DFT results

| crystal | symmetry | theory | bulk modulus K [GPa] |
|---|---|---|---|
| tetragonal RhCoNb2 | P4/mmm | r2SCAN meta-GGA | 204 |
| rhombohedral Ag3K3As2 | R-3m | r2SCAN+rVV10 | 29 |
| hexagonal MnSc6P2 | P-62m | r2SCAN meta-GGA | 79 |
| monoclinic Ti5O2 | C2/c | r2SCAN meta-GGA | 177 |
| Ba3MgIr2O9 | P-3m1 | r2SCAN meta-GGA | 150 |
| MgMnSe2 | Pna21 | r2SCAN+rVV10 | 53 |
| monoclinic C6H12O | Pc | r2SCAN+rVV10 | 11 |
| MnPd9Ag2 | P4/mmm | r2SCAN meta-GGA | 161 |
| tetragonal Cu6CaAs2 | P4/mmm | r2SCAN meta-GGA | 83 |
| ZnAs2O4 | P21/c | r2SCAN+rVV10 | 40 |
| orthorhombic In4Pd2LaBa | Amm2 | r2SCAN meta-GGA | 54 |
| rhombohedral Cu6Pd12Mn | R-3 | r2SCAN meta-GGA | 172 |